Simulation summary

Task: estimate the scalar-relativistic r2SCAN result for the oxygen–fluorine neutral-atom pair in isolation (lowest electronic state found, the interaction energy over the bare nuclei's repulsion) (remark: not checked against measurements; the basis may hold a barely bound electron too tightly).
Answer: V(r)/[Z₁Z₂e²/(4πε₀r)] at a separation of 0.7 Å 0.0323